amorphous InGaZnO$_4$ (a-InGaZnO$_4$), O atom (neighbours Zn at 1.98 Å (which has 5 O), Zn at 2.09 Å (4 O), In at 2.14 Å (4 O), In at 2.36 Å (3 O); 3.03 Å from the defect) at an O vacancy holding one H (charge -1; as H on metal; the missing O was bonded to 2 In, 1 Ga and 1 Zn; nearest metals Zn at 1.6 Å, Ga at 2.2 Å, In at 2.4 Å, Ga at 3.1 Å and In at 3.3 Å) by r2SCAN ΔSCF (remark: not checked against measurements; a learned potential made the glass; metals trap two of the electrons, and in HSE06 such forms are almost never as stable as charge +1; without the cell's charged background, about 0.2 eV higher per unit of positive charge) → E$_B$(O 1s) − ⟨E$_B$(O 1s, defect-free film)⟩ -0.24 eV
orthorhombic Hf0.5Zr0.5O2(100) on amorphous SiO2, O atom (bonded to 1 H at 0.97 Å, 1 Zr at 2.13 Å and 1 Hf at 2.18 Å; bonded to the added H; 1.1 Å into the orthorhombic Hf0.5Zr0.5O2 from the interface) at interstitial H (charge +1; 0.4 Å into the orthorhombic Hf0.5Zr0.5O2 from the interface) in a stack by r2SCAN ΔSCF on HSE06 geometries (remark: atoms' shifts narrowly missed their lab check; one small model of the interface; the alloy is an ordered stand-in) → O 1s BE shift vs. the same atom without the defect 2.34 eV
hydroxylated monoclinic HfO$_2$(-111) surface (2.3 terminal OH/nm², 2.3 bridging OH/nm²), O atom (bonded to C, and to Hf of the surface) of intact adsorbed acetic acid, coverage 0.76 per nm² by HSE06 ΔSCF on r2SCAN+rVV10 geometries (remark: not checked against measurements; at best metastable, as a reacted form is lower) → O 1s core-electron binding energy shift (ΔCEBE) relative to O bound to C in an isolated AcOH molecule -0.78 eV
amorphous In$_2$O$_3$ (a-In$_2$O$_3$), O atom (neighbours In at 2.12 Å (which has 4 O), In at 2.16 Å (5 O), In at 2.19 Å (5 O), In at 2.55 Å (5 O); 2.62 Å from the defect) at interstitial H (charge -1; as H on metal; nearest metals In at 1.8 Å, In at 2.0 Å, In at 2.8 Å, In at 3.2 Å and In at 3.3 Å) by r2SCAN ΔSCF (remark: not checked against measurements; a learned potential made the glass; usually not the lowest form at this charge; without the cell's charged background, about 0.2 eV higher per unit of positive charge) → E$_B$(O 1s) − ⟨E$_B$(O 1s, defect-free film)⟩ -0.21 eV
amorphous SiO2 on amorphous InGaZnO4 (model 2), O atom (bonded to 1 W at 1.74 Å and 1 Ga at 2.01 Å with an angle of 140°; bonded to the added W; 6.1 Å into the amorphous InGaZnO4 from the interface) at W on Ga's site with added H (charge +4; 5.9 Å into the amorphous InGaZnO4 from the interface) in a stack by r2SCAN ΔSCF on HSE06 geometries (remark: atoms' shifts narrowly missed their lab check; one small model of the interface; includes a wider rearrangement of the stack) → O 1s BE shift vs. the same atom without the defect 1.15 eV
monoclinic ZrO2 (P21/c), Ir on Zr's site, charge -1, atom: O with 3 Zr at 2.07 to 2.13 Å, 2.9 Å from the defect by PBEsol ΔSCF on r2SCAN geometries (remark: such values missed their lab check) → O 1s binding energy shift with respect to the corresponding site in the pristine bulk -0.82 eV, O 1s BE shift referenced to the mean over O sites in the pristine host -0.60 eV
amorphous In-Ga-Zn oxide (In:Ga:Zn = 1:1:4), O atom (neighbours In at 2.05 Å (which has 4 O), In at 2.25 Å (6 O), In at 2.27 Å (6 O), Zn at 2.28 Å (4 O); 1.96 Å from the defect) at an O vacancy (charge +2; the missing O was bonded to 1 In and 3 Zn; nearest metals Zn at 1.9 Å, Zn at 2.1 Å, In at 2.2 Å, Zn at 2.5 Å and Zn at 3.6 Å) by r2SCAN ΔSCF (remark: not checked against measurements; a learned potential made the glass; without the cell's charged background, about 0.2 eV higher per unit of positive charge) → E$_B$(O 1s) − ⟨E$_B$(O 1s, defect-free film)⟩ 0.38 eV
bare TiN(100), O atom (bonded to C and Si, and to Ti of the surface) of intact adsorbed SiMe3(OEt), coverage 0.86 per nm² by PBEsol ΔSCF on r2SCAN+rVV10 geometries (remark: not checked against measurements; the hole is probably overscreened in this small cell) → core-level O 1s binding-energy shift (relative to O bonded to C and Si in gaseous SiMe3(OEt), after adding the adsorbate-free surface's work function) -0.62 eV
(110)Si/SiO$_2$ structure (model no. 2), O atom (bonded to 2 Si at 1.62 to 1.65 Å with an angle of 150°; 3.5 Å from the defect's centre; 0.1 Å into the amorphous SiO2 from the interface) at a Si dangling bond (backed by three Si, a centre of the Pb family) (charge 0; spin moment 1 μB; 1.2 Å into the Si from the interface) in a stack by PBEsol ΔSCF on HSE06 geometries (remark: atoms' shifts narrowly missed their lab check; one small model of the interface; the mean of any spin-split line) → oxygen 1s binding energy minus its average over the interior of the amorphous SiO$_2$ lacking the defect -1.01 eV
amorphous In-Ga-Zn oxide (In:Ga:Zn = 2:1:2), O atom (neighbours Ga at 1.85 Å (which has 4 O), Ga at 1.92 Å (5 O), Zn at 1.99 Å (4 O)), defect-free, quenched sample 3 by r2SCAN ΔSCF (remark: not checked against measurements; a learned potential made the glass) → E$_B$(O 1s) − ⟨E$_B$(O 1s, defect-free film)⟩ 0.01 eV
bare CoSi2(111), ending in a Si-Co-Si trilayer, O atom (in C4CoO4; bonded to C; O-C 1.15 Å; one of 6 alike) of reacted Co2(CO)8 (split into 2 × C4CoO4 (on Co and Si)), coverage 0.91 per nm² by r2SCAN ΔSCF on r2SCAN+rVV10 geometries (remark: not checked against measurements; other products may be lower) → O 1s CLS w.r.t. site-averaged C-bound O in Co$_2$(CO)$_8$(g) (adsorbate-free surface WF added) -1.90 eV, initial-state part of the O 1s shift (relative to O bonded to C in gaseous Co2(CO)8, the mean over its unlike such atoms, after adding the adsorbate-free surface's work function) 0.05 eV, final-state (screening) part of the O 1s shift (relative to O bonded to C in gaseous Co2(CO)8, the mean over its unlike such atoms, after adding the adsorbate-free surface's work function) -1.95 eV
quartz (silica) (P3$_2$21), Ge–Mg defect pair ($\mathrm{Ge_{Si}}$–$\mathrm{Mg_{Si}}$), charge -2, atom: O with 1 Ge at 1.68 Å and 1 Mg at 1.92 Å, 1.7 Å from the defect by r2SCAN ΔSCF (remark: such values missed their lab check) → O 1s binding energy shift with respect to the pristine bulk -4.12 eV, initial-state term of ΔE$_B$(O 1s) (defective minus perfect crystal) -3.36 eV, screening contribution to the O 1s binding-energy shift with respect to the pristine crystal -0.76 eV
amorphous Ga$_2$O$_3$ (a-Ga$_2$O$_3$), hydroxyl's O at interstitial H (charge -1; with two electrons trapped on metals) by HSE06 ΔSCF on r2SCAN geometries (remark: a learned potential made the glass; without the cell's charged background, about 0.2 eV higher per unit of positive charge; most sites include a lasting rearrangement of the glass; most sites are probably less stable than at charge +1) → ΔE$_B$(O 1s) relative to the O average in the defect-free film (mean of 16 sites) 0.63 eV, O 1s core-level binding energy shift relative to the O average in the defect-free film (minimum over 16 sites) -0.19 eV, maximum ΔE$_B$(O 1s) over 16 sites, referenced to the mean for O in the defect-free film 1.95 eV
wurtzite ZnO (P63mc), Si on Zn's site, charge +2, atom: O with 1 Si at 1.66 Å and 3 Zn at 2.14 to 2.15 Å, 1.7 Å from the defect by PBEsol ΔSCF on r2SCAN geometries (remark: such values missed their lab check) → O 1s binding energy shift with respect to the pristine bulk 1.91 eV
HfO$_2$/SiO$_2$/Si(110), O atom (bonded to 3 Si at 1.77 to 1.96 Å; 2.0 Å from the defect's centre; 1.0 Å into the amorphous SiO2 from the Si/SiO2 interface at the channel's upper face) at a Si dangling bond (backed by three Si, a centre of the Pb family) (charge +1; 0.5 Å into the Si from the Si/SiO2 interface at the channel's upper face) in a stack by r2SCAN ΔSCF on HSE06 geometries (remark: atoms' shifts narrowly missed their lab check; one small model of the interface) → O 1s BE shift vs. the same atom without the defect 1.54 eV
orthorhombic Hf0.5Zr0.5O2 between W(001) electrodes with 6.0 more O per nm², O atom (bonded to 1 W at 2.02 Å and 2 Hf at 2.11 to 2.32 Å; 1.7 Å into the orthorhombic Hf0.5Zr0.5O2 from the electrode's outer plane that the polarization points away from) in a stack by r2SCAN ΔSCF (remark: atoms' shifts narrowly missed their lab check; one small model of the interface; the stack has a lower, rebuilt form; the shift's zero is unsure by a few tenths of an eV) → ΔBE(O 1s) vs. the o-Hf$_{0.5}$Zr$_{0.5}$O$_2$ mean at 3–5.5 Å from the metal -0.68 eV
amorphous oxide of In and Ga in the atomic ratio 1:1, O atom (neighbours Ga at 1.95 Å (which has 5 O), In at 2.08 Å (5 O), In at 2.27 Å (6 O), In at 2.39 Å (6 O)), defect-free, quenched sample 2 by LAK ΔSCF on r2SCAN geometries (remark: not checked against measurements; a learned potential made the glass) → E$_B$(O 1s) − ⟨E$_B$(O 1s, defect-free film)⟩ 0.48 eV
bare, distorted (100) surface of cubic TaN, O atom (bonded to C, and to Ta of the surface) of intact adsorbed HCOOH, coverage 0.65 per nm² by PBEsol ΔSCF on r2SCAN+rVV10 geometries (remark: not checked against measurements; the thin slab distorts; the surface is metastable, as it has a lower form; the slab is probably too thin, so it may be 0.4 eV off; at best metastable, as a reacted form is lower) → O 1s CLS vs. C-bonded O in gas-phase HCOOH (WF of the adsorbate-free surface added) -3.66 eV
amorphous In-Ga-Zn-O (In:Ga:Zn = 1:3:2), O atom (of a hydroxyl; neighbours Ga at 1.87 Å (which has 5 O); H at 0.969 Å; 0.97 Å from the defect) at interstitial H (charge -1; as a hydroxyl; nearest metals Ga at 2.4 Å, Zn at 2.6 Å, In at 3.0 Å, Ga at 3.1 Å and Zn at 3.3 Å) by r2SCAN ΔSCF (remark: a learned potential made the glass; metals trap two of the electrons, and in HSE06 such forms are almost never as stable as charge +1; includes a lasting rearrangement of the glass; without the cell's charged background, about 0.2 eV higher per unit of positive charge) → E$_B$(O 1s) − ⟨E$_B$(O 1s, defect-free film)⟩ 1.06 eV
bilayer of a-Al$_2$O$_3$ on top of a-SiO$_2$, O atom (bonded to 2 Si at 1.62 to 1.63 Å with an angle of 135°; 6.1 Å into the amorphous SiO2 from the interface) in a stack by r2SCAN ΔSCF on HSE06 geometries (remark: atoms' shifts narrowly missed their lab check; one small model of the interface; includes this model's interface dipole) → O 1s XPS peak shift towards higher binding energy from the average position inside the amorphous Al$_2$O$_3$ 0.69 eV
layer of (001)-oriented m-HfO$_2$ with an amorphous SiO$_2$ underlayer, O atom (bonded to 1 H at 0.96 Å and 2 Hf at 2.10 to 2.15 Å; bonded to the added H; 0.5 Å into the monoclinic HfO2 from the interface) at interstitial H (charge +1; 0.4 Å into the amorphous SiO2 from the interface) in a stack by HSE06 ΔSCF (remark: atoms' shifts narrowly missed their lab check; one small model of the interface) → shift in the oxygen 1s binding energy from its average in the interior of the monoclinic HfO$_2$ in the structure without the defect 2.08 eV
bare NiAl(110), O atom (bonded to C and Ti) of intact adsorbed Ti(OMe)4, coverage 1.08 per nm² by PBEsol ΔSCF on r2SCAN+rVV10 geometries (remark: not checked against measurements) → core-level O 1s binding-energy shift (relative to O bonded to C and Ti in gaseous Ti(OMe)4, after adding the adsorbate-free surface's work function) -0.80 eV
amorphous In-Ga-Zn-O (In:Ga:Zn = 1:1:2), O atom (neighbours Zn at 1.97 Å (which has 4 O), Zn at 2.01 Å (3 O), Zn at 2.03 Å (4 O), In at 2.17 Å (6 O); 3.1 Å from the defect) at an O vacancy (charge 0; the missing O was bonded to 1 Ga and 2 Zn; nearest metals Ga at 1.5 Å, Zn at 1.6 Å, Zn at 2.0 Å, Zn at 3.5 Å and Zn at 3.6 Å) by HSE06 ΔSCF on r2SCAN geometries (remark: not checked against measurements; a learned potential made the glass) → E$_B$(O 1s) − ⟨E$_B$(O 1s, defect-free film)⟩ -0.22 eV
a-Al$_2$O$_3$/β-Ga$_2$O$_3$(-201), mean line of the regular O atoms inside the amorphous Al2O3 in a stack by PBEsol ΔSCF on HSE06 geometries (remark: one small model of the interface; the glass has partly ordered; includes this model's interface dipole) → O 1s core-level shift relative to the mean binding energy inside the β-Ga$_2$O$_3$ 0.10 eV